Calculated properties

amorphous indium-zinc oxide (2:1 In:Zn), In atom (bonded to 6 O; to 5 O without the defect; 2.50 Å from the defect) at interstitial H (charge -1; as a hydroxyl; nearest metals Zn at 2.3 Å, In at 2.5 Å, In at 2.7 Å, In at 2.8 Å and In at 2.9 Å); LAK on r²SCAN geometries (remark: such values missed their lab check, which had only other elements; a learned potential made the glass; it may ionize in a larger cell; metals trap two of the electrons, and in HSE06 such forms are almost never as stable as charge +1; the sign means little, as η is near 1); C_Q (e²qQ/h) of ¹¹⁵In 171 MHz
amorphous oxide with a metal composition of In:Ga:Zn = 2:1:1, In atom (bonded to 5 O; 2.14 Å from the defect) at an O vacancy (charge +2; the missing O was bonded to 2 In, 1 Ga and 1 Zn; nearest metals In at 2.1 Å, Ga at 2.4 Å, In at 2.7 Å, Zn at 2.7 Å and In at 3.5 Å); DFT (r2SCAN) (remark: such values missed their lab check, which had only other elements; a learned potential made the glass); C_Q (e²qQ/h) of ¹¹⁵In 142 MHz; η (EFG) 0.60